compound, symmetry, case, functional, remark, surface energy per unit area [J m⁻²]
Hf6Zn7(10-11) surface, R-3m, thickness t = 4.4 Å, DFT-PBEsol, -, 1.93
ZrTi5(10-10) surface, P-62m, thickness t = 13.3 Å, DFT (LDA), doubtful: it includes the strain energy of another functional's geometry, 2.25
TiWO5(010) surface, Cm, thickness t = 9.4 Å, DFT-HSE06, -, 0.80
CoPtCu4(10-10) surface, P-3m1, thickness t = 6.7 Å, optPBE-vdW, doubtful: it includes the strain energy of another functional's geometry, 1.69
ordered HgS0.4Te0.6(100) surface, I-4m2, thickness t = 4.4 Å, DFT-r2SCAN, "doubtful: the cells may differ in a second way, such as a distortion that only some of them made, so their differences needn't come from the stated change", 0.13
ZrTiSi2, Pmn21, "(100) surface, 3.7 Å film", DFT-PBEsol, -, 2.13
FePdNi4, C2/m, "(100) surface, 11.3 Å film", MACE-MPA-0 (machine-learned potential), -, 2.35
YGeS(101) surface, P4/nmm, thickness t = 17.2 Å, PET-OMat-S (machine-learned potential), -, 0.81
FeCo4(101) surface, I4/m, thickness t = 7.6 Å, DFT (LDA), doubtful: it includes the strain energy of another functional's geometry, 3.21
BaMgO2(001) surface, Pnma, thickness t = 6.0 Å, rigid-ion Morse (force field), -, 1.05
Ba2VO4, I4/mmm, "(001) surface, 19.9 Å film", DFT (LDA), doubtful, 0.57
La5Ag4Sn(101) surface, P4/mmm, thickness t = 14.6 Å, DFT-r2SCAN, -, 0.94
Zr8Au, I4/mmm, "(101) surface, 11.6 Å film", mBEEF, doubtful: it includes the strain energy of another functional's geometry, 1.60
Ti6CrGa5(001) surface, Immm, thickness t = 18.0 Å, DFT-HSE06, doubtful: it includes the strain energy of another functional's geometry, 1.75
SrThCl6(10-10) surface, R-3, thickness t = 7.8 Å, SOGGA, doubtful: it includes the strain energy of another functional's geometry, 0.08
Sr2IrAuIn4, Amm2, "(010) surface, 4.5 Å film", PET-OMat-S (machine-learned potential), -, 0.71